crystal & symmetry & case & method & remark & result \\
\hline
monoclinic HfO$_2$ & No. 14 & Rh on the Hf site, spin state with total moment 1 μB for defect charge -2 and 0 μB for defect charge -3, metastable form of the defect at charge -2 & DFT (r2SCAN) & - & generalised configuration coordinate offset ΔQ between the -2 and -3 charge states 2.75 amu^½ Å; largest single-atom relaxation between charge states -2 and -3 0.22 angstrom \\
4H-SiC & - & complex formed by As on the Si site and a missing C atom, at h-C and h-Si lattice sites, total magnetization 1 μB for q = +2 and 0 μB for q = +1 & DFT (r2SCAN) & - & generalised configuration coordinate offset ΔQ between the +2 and +1 charge states 1.36 amu^½ Å; largest single-atom relaxation between charge states +2 and +1 0.13 angstrom \\
sapphire (Al$_2$O$_3$) & - & P on the Al site, spin magnetic moments of 0 and 1 μB in charge states -2 and -3, respectively & DFT (r2SCAN) & one charge is never the lowest (negative U) & generalised configuration coordinate offset ΔQ between the -2 and -3 charge states 2.97 amu^½ Å; largest single-atom relaxation between charge states -2 and -3 0.35 angstrom \\
β-Si$_3$N$_4$ & No. 176 & antisite N on the Si sublattice, spin state with total moment 1 μB for defect charge 0 and 0 μB for defect charge -1, metastable form of the defect at charge -1 & HISS & - & generalised configuration coordinate offset ΔQ between the 0 and -1 charge states 1.10 amu^½ Å; largest single-atom relaxation between charge states 0 and -1 0.18 angstrom \\
near-interface N vacancy in Si$_4$O$_5$N$_2$/Si(001) & - & 3.4 Å from interface 1 in a-Si$_4$O$_5$N$_2$, coordinated by 3 Si & hybrid DFT (HSE06) & one site in one model; this method missed its lab check; includes rebonding & mass-weighted structural difference between the equilibrium geometries in charge states 0 and -1 10.3 amu^½ Å \\
H_i near the SiO$_2$/4H-SiC(1$\bar{1}$00) interface & - & 2.0 Å into the 4H-SiC from interface 1, bonded to 1 C + 1 Si at charge +1, bonded to 1 C at charge -1 & hybrid DFT (HSE06) & one site in one model; this method missed its lab check; includes rebonding & mass-weighted structural difference between the equilibrium geometries in charge states +1 and -1 6.1 amu^½ Å \\
baddeleyite (ZrO$_2$) & - & Cr on the Zr site, spin magnetic moments of 3 and 4 μB in charge states -1 and -2, respectively & hybrid DFT (HSE06) & - & generalised configuration coordinate offset ΔQ between the -1 and -2 charge states 6.23 amu^½ Å; largest single-atom relaxation between charge states -1 and -2 0.71 angstrom \\
hydrogen interstitial close to the amorphous Al$_2$O$_3$/amorphous SiO$_2$ interface & - & 5.1 Å deep in the amorphous SiO$_2$ measured from interface #1, number of bonds: 1 to O for charge +1 e, 1 to Si for charge -1 e & hybrid DFT (HSE06) & one site in one model; a metastable level; its depth differs with its charge; this method missed its lab check; includes rebonding & mass-weighted structural difference between the equilibrium geometries in charge states 0 and -1 11.7 amu^½ Å \\